RPBE//rev-vdW-DF2 predicts that BHF2* → BHF* + F* on Rh(100) (remark: the path may rise further; only an estimate, as no saddle converged; further bonds break past the saddle; the top lies below the separated reactants or products) has an activation barrier from the adsorbed reactant of 0.07 eV and an energy of the transition state relative to the gas-phase reactant of 0.11 eV.

rev-vdW-DF2 gives Ir(CH2CHCH2)* → Ir(CH2CHCH)* + H* on Ir(100) (remark: this method missed its lab check) an activation barrier from the adsorbed reactant of 0.31 eV.